Computed values

* C15H15BrN4 (No. 11): r2SCAN+rVV10 2p-projected electron count per C site in the occupied bands 2.8, occupied C 2p band center relative to the valence band maximum -5.09 eV, 1s-projected electron count per H site in the occupied bands 0.7, occupied H 1s band center relative to the valence band maximum -5.72 eV, 2p-projected electron count per N site in the occupied bands 3.3, occupied N 2p band center relative to the valence band maximum -5.11 eV
* C19H11NO3 (P-1): hybrid DFT (HSE06) theoretical direct gap Eg^dir 2.90 eV, theoretical SOC-corrected band gap 2.83 eV